Calculated properties

formula & symmetry & method & ρ [g/cc] & ΔE vs. competing phases [meV per atom] & cohesive energy Ec [eV/atom] \\
\hline
Na6MgAl4Si13O36 & C2 & r2SCAN meta-GGA & 3.33 & 10 & 6.06 \\